DFT results

compound  space group  system  method  remark  result
(010) monoclinic Ba₆PtS₅ surface  C2/m, no. 12  20.1 Å thick film  r2SCAN+rVV10  -  ionization energy 4.09 eV
BeAs2  P21/c  neutral As vacancy (site 3 of 4), 48-atom cell  r²SCAN  -  net spin moment of the cell 1 μB; largest spin moment on one atom 0.252 μB
trigonal PtNiCuAl₃  P3m1, no. 156  cadmium at the copper position, 1 in every 6 substituted  PET-OMAD-S (machine-learned potential)  -  substitution energy 1.51 eV
(101̄0) trigonal CoAg₂Cu₃ surface  P3̄m1, no. 164  6.9 Å thick film  PBEsol  -  density of states within about 0.2 eV of the Fermi level 0.608 states/eV per atom; spin polarisation near the Fermi level -47.54 %; largest spin moment on one atom 1.722 μB
rhombohedral TlSbO₃  R3̄, no. 148  neutral antimony self-interstitial, 30-site supercell  PBEsol  -  calculated widest gap near the Fermi level 1.287 eV; calculated gap between filled and empty levels 0.000 eV
CdZn2SeTe2  I-4m2  -  r2SCAN+D4  -  mean electron effective mass 0.11 m_e
tetragonal BaSrCa₂Sb₂O  I4mm, no. 107  -  PBEsol  -  volume 28.2 Å³/atom
(112̄0) trigonal Pb₂SnSTe₂ surface  P3̄m1, no. 164  6.6 Å thick film  SG4  doubtful: it includes the strain energy of another functional's geometry  surface energy 0.51 J/m2